Simulation summary

crystal	space group	system	functional	result
Sn₂Pd₂Sc	Pmmn	temperature: 1270, phases: melt	r2SCAN	density of the melt at 1270 K, by ab initio dynamics 7.50 g/cm³; mean diffusion coefficient of the melt's atoms at 1270 K, by ab initio dynamics 1.8 10⁻⁵ cm²/s; density of states at the Fermi level of the melt at 1270 K, by ab initio dynamics 0.50 per eV and atom
ZnCo₇	P6̄m2	-	derived from r2SCAN and from the RPA on formation and cohesion (on r2SCAN's orbitals)	excess of the RPA's formation energy over the functional's 0.001 eV per atom
K3BAs2	C2/c	-	r2SCAN	net moment 0.0 μB/atom
BiInTe	P-3m1	(01-13) surface	r2SCAN+rVV10	work function 4.0 eV